Calculated properties

## SmNiFeIn$_{2}$ [I$\bar{4}$m2, tetragonal]
DFT-PBEsol results
formation energy: 0.00 eV per atom

## Ag$_{2}$Cu$_{3}$Cl$_{4}$Br [R3m, rhombohedral]
DFT-PBE results
formation energy: -0.40 eV per atom

## WTaS$_{2}$Se$_{2}$ [Pm, monoclinic]
PET-OMat-S (machine-learned potential) results
remark: doubtful: it includes the strain energy of another functional's geometry
formation energy: -0.79 eV per atom

## Zn4Se3Te [Pmm2]
PET-MAD-S 1.6 (machine-learned potential) results
formation energy: -0.79 eV per atom

## Ti$_{6}$ZnAlC$_{2}$ [P4/mmm, tetragonal]
DFT-r2SCAN results
formation energy: -0.65 eV per atom

## ScCuMn2S4 [P4/mmm]
DFT-PBEsol results
remark: doubtful: it includes the strain energy of another functional's geometry
formation energy: -0.59 eV per atom

## ZrCrMnOs [I$\bar{4}$m2, tetragonal]
PET-OMat-S (machine-learned potential) results
formation energy: 0.01 eV per atom

## In$_{2}$GaAs$_{2}$Sb [I4mm, tetragonal]
PET-MAD-S 1.6 (machine-learned potential) results
formation energy: -0.01 eV per atom

## PbGe$_{7}$ [P3m1, trigonal]
DFT-r2SCAN results
remark: doubtful: it includes the strain energy of another functional's geometry
formation energy: 0.14 eV per atom

## Re2S3Te [P3m1]
PBE+D3(BJ) results
formation energy: -0.26 eV per atom

## Fe$_{6}$CoNi [P4/mmm, tetragonal]
PET-OMat-S (machine-learned potential) results
formation energy: -0.01 eV per atom

## PtAgCuCo [Pmmm, orthorhombic]
DFT-PBE results
formation energy: 0.16 eV per atom

## WSeTe [P$\bar{3}$m1, trigonal], ordered, space group P$\bar{3}$m1, 25% unlike pairs
revTPSS results
remark: doubtful: it includes the strain energy of another functional's geometry
formation energy: -0.30 eV per atom

## Si$_{5}$GeN$_{8}$ [Pm, monoclinic]
LAK results
remark: doubtful: it includes the strain energy of another functional's geometry
formation energy: -1.09 eV per atom

## Mg2Zn4S5Se [P3m1]
MACE-MPA-0 (machine-learned potential) results
formation energy: -0.97 eV per atom

## HfWCN [Pmn21]
PET-MAD-S 1.6 (machine-learned potential) results
formation energy: -0.75 eV per atom

## In2PN [P-4m2]
MACE-MPA-0 (machine-learned potential) results
formation energy: 0.03 eV per atom

## Fe$_{2}$SSe [P2$_{1}$/m, monoclinic]
DFT-PBEsol results
remark: doubtful: it includes the strain energy of another functional's geometry
formation energy: -0.21 eV per atom

## Cs2BiSbO4 [C2], C2 order with 33% unlike pairs
PBE+D3 results
formation energy: -1.39 eV per atom

## MoRuN$_{2}$ [Pnnm, orthorhombic]
WC results
remark: doubtful: it includes the strain energy of another functional's geometry
formation energy: -0.07 eV per atom

## Si3C2Ge [Imm2]
MACE-MPA-0 (machine-learned potential) results
formation energy: 0.13 eV per atom

## MnHgTe2 [P-4m2]
MACE-MPA-0 (machine-learned potential) results
remark: not the ground state
formation energy: -0.18 eV per atom

## SiGa [I$\bar{4}$m2, tetragonal]
SevenNet-0 (machine-learned potential) results
formation energy: 0.25 eV per atom

## cubic PbZrO$_{3}$ [Pm$\bar{3}$m, cubic]
DFT-PBEsol results
remark: doubtful: it includes the strain energy of another functional's geometry
formation energy: -2.48 eV per atom

## SrAl$_{2}$Si$_{2}$ [P$\bar{3}$m1, trigonal]
MACE-MPA-0 (machine-learned potential) results
formation energy: -0.30 eV per atom

## Pb$_{2}$ZnTe$_{3}$ [I$\bar{4}$m2, tetragonal]
rev-vdW-DF2 results
formation energy: -0.20 eV per atom

## ZnMn2O4 [I41/amd]
DFT-PBE results
formation energy: -1.71 eV per atom
measured: formation enthalpy -1337 kJ/mol (hetaerolite, 298.15 K)

## Cd$_{2}$SeTe [R$\bar{3}$m, rhombohedral]
rev-vdW-DF2 results
formation energy: -0.37 eV per atom

## CuMg [Pm$\bar{3}$m, cubic]
DFT-PBEsol results
formation energy: -0.06 eV per atom

## AuBiSe2 [R-3m]
DFT-PBEsol results
formation energy: -0.13 eV per atom

## PtReS2Se2 [P3m1]
DFT-PBE results
remark: doubtful: it includes the strain energy of another functional's geometry
formation energy: -0.01 eV per atom

## LiAuO$_{2}$ [C2/c, monoclinic]
DFT-PBEsol results
remark: doubtful: it includes the strain energy of another functional's geometry
formation energy: -0.82 eV per atom